First-principles data

| formula | space group | case | functional | remark | result |
|---|---|---|---|---|---|
| MgCuPBr | P4/mmm, no. 123 | in the MgCuAsBr lattice | PBE | - | N(E) within ~0.2 eV of E_F 0.674 states/eV per atom; average Fermi velocity 3.896 10⁵ m/s |
| AuZnGa | F-43m | - | LDA (VWN) | - | N(E) within ~0.2 eV of E_F 0.336 states/eV per atom; average Fermi velocity 11.95 10⁵ m/s |
| Sn3Ge5 | Cm, no. 8 | - | LAK | - | N(E) within ~0.2 eV of E_F 0.079 states/eV per atom |
| Ru2Ga3 | P63/mmc, no. 194 | - | PBE | - | N(E) within ~0.2 eV of E_F 0.531 states/eV per atom |
| B2 AuZn | Pm-3m, no. 221 | - | PBE | - | N(E) within ~0.2 eV of E_F 0.245 states/eV per atom; average Fermi velocity 14.52 10⁵ m/s; direction-averaged Drude plasma frequency 9.337 eV; ρ_0λ averaged over transport directions 8.359 10⁻¹⁶ Ω m² |
| MoNi3 | Pmmn, no. 59 | [010]–[001] shear strain: +0.75% | PBE | - | N(E) within ~0.2 eV of E_F 0.786 states/eV per atom |
| Hg3ZnS2Se2 | I4/mmm, no. 139 | - | LDA | - | N(E) within ~0.2 eV of E_F 0.376 states/eV per atom |
| Ta2W | Fmmm, no. 69 | - | LDA | - | N(E) within ~0.2 eV of E_F 0.913 states/eV per atom; average Fermi velocity 5.704 10⁵ m/s |
| Si4Ge3C | P-43m | +1% uniaxial strain along [111] | SCAN | - | N(E) within ~0.2 eV of E_F 0.041 states/eV per atom |
| Ni6GeSi | P4/mmm, no. 123 | +2% biaxial strain parallel to (001) | r2SCAN | doubtful: the average over energy may be far from the value at the Fermi level itself, and can even change the other way | N(E) within ~0.2 eV of E_F 0.468 states/eV per atom |
| bct Sn | I4/mmm | - | SCAN | - | N(E) within ~0.2 eV of E_F 0.509 states/eV per atom; average Fermi velocity 15.75 10⁵ m/s |
| PdNiSi | P3m1, no. 156 | - | LDA | - | N(E) within ~0.2 eV of E_F 0.418 states/eV per atom |
| Mn2HgCd | Fm-3m, no. 225 | -2.4% uniaxial strain parallel to [111] | PBE | - | N(E) within ~0.2 eV of E_F 0.573 states/eV per atom; average Fermi velocity 4.026 10⁵ m/s; maximum spin magnetic moment on a single atom 3.736 μB; strain energy 5.626 meV/atom; σ (uniaxial, tension positive) -4.274 GPa |
| Zr2Ti2NbN5 | Immm | +3% biaxial strain in the (100) plane, other dimensions held | LAK | - | N(E) within ~0.2 eV of E_F 0.411 states/eV per atom |
| ZrTaWSi6 | P2 | - | PBE | - | N(E) within ~0.2 eV of E_F 0.303 states/eV per atom |
| half-Heusler CdCuSb | - | - | PBE+D3 | - | N(E) within ~0.2 eV of E_F 0.311 states/eV per atom; average Fermi velocity 8.600 10⁵ m/s |
| PdAuBi8 | C222, no. 21 | in the PdAuSn8 lattice | PBE | - | N(E) within ~0.2 eV of E_F 0.523 states/eV per atom |
| AuCuSn8 | C222, no. 21 | +0.8% uniaxial strain parallel to [010] | vdW-DF-cx | doubtful | N(E) within ~0.2 eV of E_F 0.469 states/eV per atom |
| B2 rhodium aluminide | Pm-3m, no. 221 | at 15 GPa | PBEsol | - | N(E) within ~0.2 eV of E_F 0.235 states/eV per atom; average Fermi velocity 6.198 10⁵ m/s |
| MgTi | R-3m, no. 166 | - | r2SCAN | - | N(E) within ~0.2 eV of E_F 0.752 states/eV per atom; average Fermi velocity 2.731 10⁵ m/s |
| Zr2CN | R-3m | +0.5% biaxial strain in the (0001) plane | LAK | - | N(E) within ~0.2 eV of E_F 0.233 states/eV per atom; average Fermi velocity 8.738 10⁵ m/s |
| CrNbCN | R3m, no. 160 | - | r2SCAN | - | N(E) within ~0.2 eV of E_F 0.176 states/eV per atom; average Fermi velocity 5.532 10⁵ m/s; spin polarisation near the Fermi level -95.53 %; maximum spin magnetic moment on a single atom 2.438 μB |
| Ni3Pt | P-6m2 | - | SCAN | - | N(E) within ~0.2 eV of E_F 0.762 states/eV per atom; average Fermi velocity 3.756 10⁵ m/s; spin polarisation near the Fermi level -56.06 %; maximum spin magnetic moment on a single atom 1.054 μB |
| Bi2CSe | Cm | on the lattice of Bi2CTe | PBE | - | N(E) within ~0.2 eV of E_F 0.156 states/eV per atom; average Fermi velocity 3.609 10⁵ m/s |